At the DFT (LDA) level, the neutral C vacancy (5-fold site) in ordered Cs0.5Na0.5C (Pbcm) (32-atom supercell) (remark: doubtful: differences from other cells or methods may come from unequal k-meshes, smearings or other settings) shows a largest local magnetic moment (spin contribution) of 1.781 Bohr magnetons.